Calculated properties

r2SCAN meta-GGA predicts that CrB-type scandium monosilicide (#63) (at 2 GPa) has a N(E) within ~0.2 eV of E_F of 0.478 states/eV per atom and an average band velocity magnitude at E_F of 4.650 10⁵ m/s.
r²SCAN+rVV10 predicts that Ba2CrNbO6 (Fm-3m) (-0.8% uniaxial strain along [111]) (remark: not the ground state; doubtful) has a directionally averaged hole effective mass (harmonic mean) of 2.878 mₑ.
r2SCAN meta-GGA predicts that Ni5Ir (#123) has a net magnetic moment μ of 0.7 μB per atom.
HSEsol gives RhGa2 (#123) a calculated band gap E_g of 0.0 eV.
r2SCAN meta-GGA gives Ac2O3 (P-3m1) (-3% biaxial strain in the (0001) plane) an electron band mass of 0.33 mₑ.
DFT (PBEsol) gives Fe3CoNi8 (#65) ((001) in-plane biaxial strain of +1%) a N(E) within ~0.4 eV of E_F of 0.847 states/eV per atom, a near-E_F spin polarization of -58.62 %, a maximum atom-resolved spin moment of 2.808 Bohr magnetons, a strain energy E_s of 1.748 meV atom⁻¹ and an average in-plane stress (tensile positive) of 2.795 GPa.
r2SCAN meta-GGA gives Be2Zn3S3Te2 (#160) an electron band mass of 0.24 mₑ.
r2SCAN meta-GGA predicts that Al5As4Sb (#82) (ε_[001] = +2.25%, uniaxial) has an electron band mass of 0.33 mₑ.
rev-vdW-DF2 gives HfZrNbSe6 (#146) a ΔH_f of -1.2 eV atom⁻¹.
AM05 predicts that Ta2NbC3 (#63) has a calculated band gap E_g of 0.0 eV.
DFT (PBEsol) gives PdAu4Ag (#216) a mean atomic volume of 18 A^3/atom.
When unstrained In2Ge2O7 (C2/m) is measured, the band gap is 4.43 eV. HSE06 hybrid DFT predicts that indium germanate (#227) ((111) in-plane biaxial strain of -1.5%) has a calculated band gap E_g of 3.3 eV.
r²SCAN+rVV10 predicts that BaCu2Si (#160) has a N(E) within ~0.2 eV of E_F of 0.480 states/eV per atom and an average band velocity magnitude at E_F of 4.770 10⁵ m/s.
DFT (PBEsol) gives MgRuIn (#38) a θ_D from elastic constants of 357.7 K.
HISS gives K3NbSe2Te2 (#42) a calculated band gap E_g of 2.3 eV.
DFT (PBEsol) predicts that Ti2Nb2MoNi (#99) ((110) in-plane biaxial strain of +1.5%) has a calculated band gap E_g of 0.0 eV.
DFT (PBEsol) gives YAlGeO5 (#55) ((010) in-plane biaxial strain of +1.5%) a calculated minimum vertical band gap of 3.933 eV.
DFT (PBEsol) gives MnNi5 (#65) a net magnetic moment μ of 1.0 μB per atom.
DFT (PBEsol) gives Pd6CoSi7 (P4/mmm) a lowest optical-branch frequency at the BZ center (negative for an imaginary mode) of 31.43 cm⁻¹.
r²SCAN+D4 predicts that La2BiAs (P4/mmm) has a N(E) within ~0.2 eV of E_F of 0.058 states/eV per atom.
MVS predicts that Pb3Au2Hg2Sb4 (P-3m1) (remark: doubtful: the average over energy may be far from the value at the Fermi level itself, and can even change the other way) has a N(E) within ~0.4 eV of E_F of 0.235 states/eV per atom.
SevenNet-l3i5 (machine-learned potential) gives CrRh4NiAl2 (P4/mmm) a mean atomic volume of 13 A^3/atom.
r2SCAN meta-GGA predicts that Ag7Zn3 (#12) ((001) in-plane biaxial strain of -2%) has a longest Ag–X distance (X = first-shell neighbor) of 2.959 Å and a strain along the (001) plane normal of 2.834 %.
PET-OMAD-S (machine-learned potential) predicts that ZrVMo2N4 (#10) (P2/m-type order, 22% pairs of dissimilar atoms) has a mean atomic volume of 10 A^3/atom.
Experimentally, TiTe2 (P-3m1) has a formation enthalpy of -50.9 kcal/mol, or -0.736 eV/atom. MACE-MPA-0 (machine-learned potential) gives TiTe2 (P63mc) (remark: doubtful: it includes the strain energy of another functional's geometry) a ΔH_f of -0.7 eV atom⁻¹.
SevenNet-0 (machine-learned potential) predicts that Ru2BiO6 (#162) has a lowest optical-branch frequency at the BZ center (negative for an imaginary mode) of 95.66 cm⁻¹.
DFT (PBEsol) gives BeAu2F4 (#121) (using the BeAg2F4 cell parameters) a calculated band gap E_g of 0.0 eV.
r²SCAN+D3(BJ)-ATM gives C8H12S4 (#2) a mean atomic volume of 11 A^3/atom.
r2SCAN meta-GGA predicts that Y9Al3SO2 (#164) has a unit cell dimension a of 6.859 Å, a lattice constant c of 8.403 Å, a mass density of 4.584 g/cm3 and an average nearest-neighbor distance of 2.590 Å.
WC predicts that Rb2AgBr7 (#139) has a calculated band gap E_g of 0.7 eV.
MACE-MPA-0 (machine-learned potential) gives HfMn2AsP (P4/nmm) a ΔH_f of -0.6 eV atom⁻¹.
DFT (PBEsol) gives CrPd2Rh (P4/mmm) a N(E) within ~0.2 eV of E_F of 1.330 states/eV per atom, an average band velocity magnitude at E_F of 2.921 10⁵ m/s, a near-E_F spin polarization of 43.03 % and a maximum atom-resolved spin moment of 2.380 Bohr magnetons.